Calculated properties

[HSE] C2H6O6P2Pu (P21/c): calculated Eg (monolayer) = 3.22 eV
[r²SCAN+rVV10] C6H7ClCoN2O3 (P21/c): calculated Eg (monolayer) = 1.30 eV, calculated Eg,dir (monolayer) = 1.32 eV
[HSE] GeAsSe (Pnna): calculated Eg (monolayer) = 2.75 eV
[r²SCAN+rVV10] TlOsOBr4 (C2/m): calculated Eg (monolayer) = 0.00 eV
[HSE] magnesium selenide (R-3m): calculated Eg (monolayer) = 4.18 eV
[HSE] CoMn2O6 (C2/m): calculated Eg (monolayer) = 2.91 eV
[r²SCAN+rVV10] InGaSnF6 (P3m1): calculated Eg (monolayer) = 4.25 eV, calculated Eg,dir (monolayer) = 4.29 eV
[HSE] Ag2TeBr6 (R-3): calculated Eg (monolayer) = 3.10 eV
[HSE] CaHAsO4·H2O (Pbcn): calculated Eg (monolayer) = 6.58 eV
[HSE] HfTeSe (C2/m): calculated Eg (monolayer) = 0.49 eV
[HSE] As2O3 (C2): calculated Eg (monolayer) = 5.36 eV
[r²SCAN+rVV10] titanium trisulphide (Cmcm): calculated Eg (monolayer) = 0.52 eV